With r2SCAN+rVV10, we obtain for an isolated slab with 6 metal-atom layers built from bulk ferroelectric Pca21 Hf₀.₅Zr₀.₅O₂ in the (001) orientation (polar axis: c, cation order: alternating Hf/Zr planes, HCl uptake per face: 1 per 26 Å² cell, face labels: by as-cut polarization) (remark: not checked against measurements; the film left that phase as it relaxed, and what it became depends on the search) a relative change in interlayer spacing from the bulk value for cation layers 1 and 2 (layer 1 at the positive face of the polarisation) of 3.1 %, a relative change in interlayer spacing from the bulk value for cation layers 2 and 3 (layer 1 at the positive face of the polarisation) of 3.0 %, a relative change in interlayer spacing from the bulk value for cation layers 3 and 4 (layer 1 at the positive face of the polarisation) of 2.4 %, a relative change in interlayer spacing from the bulk value for cation layers 4 and 5 (layer 1 at the positive face of the polarisation) of 2.7 % and a relative change in interlayer spacing from the bulk value for cation layers 5 and 6 (layer 1 at the positive face of the polarisation) of 0.6 %.